First-principles data

Ba4Ga4SnSe12 [P-421c] was studied in r2SCAN+rVV10, where its formation energy equals -1.40 eV per atom.
Within r2SCAN+rVV10, FrSbCl6 [C2/c] is found to have a formation energy of -1.38 eV per atom.
orthorhombic Nb₂NiS₅ [Cmcm, orthorhombic] was studied in r2SCAN+rVV10, where its formation energy equals -1.04 eV per atom.
trigonal FeThI [P-3m1, trigonal] was studied in r2SCAN+rVV10, where its formation energy equals -0.64 eV per atom.
Within r2SCAN+rVV10, rhombohedral Pd₃In₂Bi₂ [R-3m, rhombohedral] is found to have a formation energy of -0.38 eV per atom.
Within r²SCAN, hexagonal Laves phase NbCr₂ is found to have a formation energy of 0.17 eV per atom. Experimentally, NbCr2 (Fd-3m) has a formation enthalpy of -5 kcal/mol (298 K).
tetragonal CoMnSe₂ [P-4m2, tetragonal] was studied in r2SCAN+rVV10, where its formation energy equals -0.51 eV per atom.
Within r2SCAN+rVV10, triclinic PtC₁₀N₂H₁₀Cl₂ [P-1, triclinic] is found to have a formation energy of -0.13 eV per atom.
Within r²SCAN, cubic Hf₆Rh₇Ga₁₆ [Fm-3m, cubic] is found to have a formation energy of -0.65 eV per atom.
Within r²SCAN, tetragonal NaGdTiO₄ [P4/nmm, tetragonal] is found to have a formation energy of -3.21 eV per atom.
monoclinic C₁₆H₁₉NO₂ [C2, monoclinic] was studied in r2SCAN+rVV10, where its formation energy equals -0.19 eV per atom.
Mg3Co4Si4 [I-43m] was studied in r²SCAN, where its formation energy equals -0.29 eV per atom.
Within r2SCAN+U, BaSr3Cu8(BO3)8 [P222] is found to have a formation energy of -2.18 eV per atom.
Within r²SCAN, tetragonal Nb₂In₅ [P4/mbm, tetragonal] is found to have a formation energy of -0.14 eV per atom.
Within r2SCAN+rVV10, K5O2I [Cmcm] is found to have a formation energy of -1.27 eV per atom.
Within r²SCAN, tetragonal MnPd₇P₂ [I4/mmm, tetragonal] is found to have a formation energy of -0.51 eV per atom.